Calculated properties

We ran r²SCAN+D4 on Mg2Hg3Zn2SbTe6 in P1, No. 1 (pair arrangement: intermediate) and found that its calculated electronic gap between occupied and empty levels is 0.000 eV.
When manganese at the vanadium position in VOF2 (vanadium oxydifluoride) in Pnn2, No. 34 (1 of 8 replaced) is calculated with HSEsol, the calculated electronic gap between occupied and empty levels is 0.644 eV, the net μ_spin per cell is 10 μ_B and the largest local spin magnetic moment μ_spin is 3.478 μ_B.
We ran PBEsol on nitrogen at the sulfur position in Cu2SnSSe2 in Cm, No. 8 (1 of 6 replaced) and found that its calculated electronic gap between occupied and empty levels is 0.000 eV.
We ran HSE06 on nitrogen at the oxygen position (site 1 of 3) in FeSeO4 (iron(II) selenate) in Pmn21, No. 31 (N doping level: 3.12%) (remark: not the ground state) and found that its calculated electronic gap between occupied and empty levels is 1.408 eV, its net μ_spin per cell is 33 μ_B and its largest local spin magnetic moment μ_spin is 4.106 μ_B.
We ran LDA on thallium at the indium position (site 2 of 2) in YSc2In3Te6 in C2/m, No. 12 (1 of 9 replaced) and found that its calculated electronic gap between occupied and empty levels is 0.000 eV.
When ruthenium at the iron position in CuFeI4 in C2, No. 5 (1 of 6 replaced) is calculated with LDA, the calculated electronic gap between occupied and empty levels is 0.070 eV.
We ran BEEF-vdW on germanium at the phosphorus position (site 2 of 2) in In4Ga3P2As5 in Cm, No. 8 (1 of 6 replaced) and found that its calculated electronic gap between occupied and empty levels is 0.000 eV.
When Ga6P2AsSb3 in P3m1, No. 156 is calculated with HSE06, the calculated electronic gap between occupied and empty levels is 0.078 eV.
When Ga substituting for Sn (site 1 of 2) in SnGe5 in P3m1 (1 in 8) is calculated with r²SCAN+rVV10, the calculated electronic gap between occupied and empty levels is 0.000 eV.
When thallium at the mercury position (site 2 of 2) in ordered Hg0.75Zn0.25Se in I-42m, No. 121 (1 of 12 replaced) is calculated with HSE06, the calculated electronic gap between occupied and empty levels is 0.000 eV.
We ran WC on tin at the antimony position (site 5 of 5) in Ga7As2Sb5 in Cm, No. 8 (1 of 15 replaced) and found that its calculated electronic gap between occupied and empty levels is 0.000 eV.
When the neutral lithium interstitial in NaAg2AlF6 in R-3, No. 148 (supercell size: 30 atoms) is calculated with HSE06, the calculated electronic gap between occupied and empty levels is 0.000 eV.
We ran HSE06 on mercury at the gold position in Rb3AuSn4 in Pmmn, No. 59 (1 of 4 replaced) and found that its calculated electronic gap between occupied and empty levels is 0.000 eV.
We ran HSE06 on the neutral copper interstitial in CaMg2S3 in P-3m1, No. 164 (supercell size: 24 atoms) and found that its calculated electronic gap between occupied and empty levels is 0.000 eV.
When cadmium at the aluminum position (13-fold site) in beta-Mn3Al9Si (1 of 18 replaced) is calculated with HSE06 (remark: doubtful: the moment doesn't fit the electron count, so bands are partly filled on this k-mesh), the calculated electronic gap between occupied and empty levels is 0.000 eV, the net μ_spin per cell is 12.51 μ_B and the largest local spin magnetic moment μ_spin is 2.932 μ_B.
When the neutral hydrogen interstitial in Hf3VO8 in C2/m, No. 12 (supercell size: 36 atoms) is calculated with PBE0, the calculated electronic gap between occupied and empty levels is 2.468 eV, the net μ_spin per cell is 4 μ_B and the largest local spin magnetic moment μ_spin is 1.654 μ_B.
When a neutral chromium vacancy in CrAl in Fd-3m, No. 227 (supercell size: 32 atoms) is calculated with MN12-SX, the calculated electronic gap between occupied and empty levels is 0.000 eV and the largest local spin magnetic moment μ_spin is 3.514 μ_B.
When a neutral indium vacancy (site 2 of 5) in ordered InP0.5As0.5 in Pmm2, No. 25 (supercell size: 32 atoms) is calculated with HSE06 (remark: doubtful: the moment doesn't fit the electron count, so bands are partly filled on this k-mesh), the calculated electronic gap between occupied and empty levels is 0.000 eV, the net μ_spin per cell is 1.5 μ_B and the largest local spin magnetic moment μ_spin is 0.240 μ_B.
When Cs2RhF4Cl2 in I4/mmm, No. 139 is calculated with HSE06, the calculated electronic gap between occupied and empty levels is 2.015 eV and the largest local spin magnetic moment μ_spin is 0.706 μ_B.
When a neutral aluminum interstitial in AlBrI2 in Cm, No. 8 (supercell size: 36 atoms) is calculated with DD-r²SCANH, the calculated electronic gap between occupied and empty levels is 1.998 eV, the net μ_spin per cell is 1 μ_B and the largest local spin magnetic moment μ_spin is 0.208 μ_B.
When a neutral manganese vacancy in kieserite-type H2MnSeO5 (supercell size: 36 atoms) is calculated with HSE06 (remark: not the ground state), the calculated electronic gap between occupied and empty levels is 1.481 eV, the net μ_spin per cell is 13 μ_B and the largest local spin magnetic moment μ_spin is 4.593 μ_B.
We ran LDA on a neutral Si vacancy (site 7 of 11) in Ge5Si11 in P3m1 (64-atom cell) (remark: doubtful: the cell, or its vacuum, may be too small for this result) and found that its calculated electronic gap between occupied and empty levels is 0.159 eV.
We ran HSE06 on a neutral indium interstitial in In6P2AsSb3 in Pmm2, No. 25 (supercell size: 24 atoms) and found that its calculated electronic gap between occupied and empty levels is 0.000 eV.
When a neutral sodium interstitial in Na2ThF6 in P-31m, No. 162 (supercell size: 27 atoms) is calculated with PBEsol0 (remark: doubtful: the moment doesn't fit the electron count, so bands are partly filled on this k-mesh), the calculated electronic gap between occupied and empty levels is 0.000 eV, the net μ_spin per cell is 0.750 μ_B and the largest local spin magnetic moment μ_spin is 0.203 μ_B.
When TaAs (tantalum arsenide) in I41md, No. 109 is calculated with HSE06, the calculated electronic gap between occupied and empty levels is 0.024 eV.
When aluminum at the molybdenum position (site 2 of 2) in ordered W0.5Mo0.5S2 in R3m, No. 160 (Al doping level: 25%) is calculated with rVV10, the calculated electronic gap between occupied and empty levels is 0.000 eV.
We ran rVV10 on In4Ga2Te3Se3 in P3m1, No. 156 and found that its calculated electronic gap between occupied and empty levels is 0.000 eV.
When Cu substituting for Sn in PbSnS2 in R-3m (12.5% Cu) is calculated with optPBE-vdW, the calculated electronic gap between occupied and empty levels is 0.000 eV.
We ran HSE06 on Ca4SmB3O10 in Cm, No. 8 and found that its calculated electronic gap between occupied and empty levels is 4.478 eV and its largest local spin magnetic moment μ_spin is 4.895 μ_B.
We ran HSE06 on a neutral sulfur vacancy (2-fold site) in Bi2S3 (bismuth sulfide) in P-1, No. 2 (supercell size: 30 atoms) and found that its calculated electronic gap between occupied and empty levels is 0.686 eV.
When a neutral cobalt antisite on the germanium site in ordered CoGe0.375Si0.625 in R3, No. 146 (supercell size: 64 atoms) is calculated with r2SCAN (remark: doubtful: the moment doesn't fit the electron count, so bands are partly filled on this k-mesh), the calculated electronic gap between occupied and empty levels is 0.000 eV.
When Br substituting for Se in RbAg3Se2 in P-3m1 (1 in 12) is calculated with DD-r²SCANH, the calculated electronic gap between occupied and empty levels is 1.500 eV, the net μ_spin per cell is 1 μ_B and the largest local spin magnetic moment μ_spin is 0.162 μ_B.